Simulation summary

r²SCAN predicts that Sn3S2Se4 (P-3m1) (remark: doubtful: it includes the strain energy of another functional's geometry) has an E_f of -0.44 eV/atom.
r²SCAN gives ordered Sn₀.₅Si₀.₅O₂ (#31) an average volume per atom of 9.9 Å³ per atom.
TASK predicts that MgCdSeS (#109) has a calculated bandgap energy of 1.76 eV.
SevenNet-0+D3(BJ) (machine-learned potential) gives antifluorite dimagnesium silicide a lowest q = 0 optical phonon frequency ν_opt (minus sign if imaginary) of 220.9 1/cm.